{"compound": "Mo(110), with half a layer of O in threefold hollows (2×1)", "system": "Ti atom (in Cl2Ti; bonded to 2 Cl, and to 2 O and Mo of the surface) of reacted TiCl4 (split into Cl2Ti (on Mo and O) and 2 × Cl (on Mo)), coverage 0.89 per nm²", "method": "RPBE ΔSCF on r2SCAN+rVV10 geometries", "remark": "its lab check passed, but had no case like this; its calibration, in a metal, may not carry over; other products may be lower; less sure for a transition metal in a compound", "core-level Ti 2p3/2 binding energy (from the Fermi level, calibrated to one measured line) [eV]": 455.48}